Computed values

[DFT (r2SCAN)] YMg2Al (P4/mmm): resistivity times mean free path along worst axis = 19.0 ×10⁻¹⁶ Ω m²
[r2SCAN+rVV10 shifted to the HSE06 gap] ordered Cs0.6Rb0.4H (C2/m): onset of direct absorption at 1 per μm = 3.36 eV, calculated onset above band gap = 0.11 eV, onset of direct absorption at 10 per μm = 3.82 eV, direct absorption at 589 nm = 0.00 per μm, efficiency of an ideal solar cell 0.5 μm thick by direct absorption = 1.8 %